akimotoite (MgSiO3) in R-3, (0001) surface, ending in Mg over 3 O, from the bulk band edges; DFT-r2SCAN; ionization potential: 5.24 eV